We ran HISS on Ga-on-Si substitution near the SiO2/polar Al0.25Ga0.75N interfaces (interface 1, a-SiO2 on the metal face of Al0.25Ga0.75N(0001), 1.8 Å into the SiO2, site coordinated by 4 O) (remark: one site in one model; shallow levels aren't counted) and found that its thermodynamically stable charge state for E_F at the Al0.25Ga0.75N valence band maximum is 1 e and its equilibrium charge state with E_F at the conduction band edge of Al0.25Ga0.75N is -1 e.